First-principles data

Within PBEsol, the (11-20) surface plane of hexagonal Hf2CSb in P63/mmc (8.4-Å-thick slab) is found to have a density of states within about 0.2 eV of the Fermi level of 0.438 states/eV per atom. The neutral point defect Va_Co in tetragonal Ni4PtCo4 in I4/mmm (27-site supercell, all Δμ = 0 relative to the elemental phases) was studied in PET-OMat-S (machine-learned potential), where its defect formation energy equals 1.71 eV. Within LDA, the point defect In_Tl in trigonal ZnTlLiSe2 in P3m1 (In doping level: 11.1%) is found to have a theoretical widest gap near the Fermi level of 0.524 eV and a theoretical gap between filled and empty levels of 0.524 eV. The point defect Pb_In in orthorhombic AlInZnZr in Pmmm (1 out of 8) was studied in HSE06, where its density of states within about 0.4 eV of the Fermi level equals 0.234 states/eV per atom.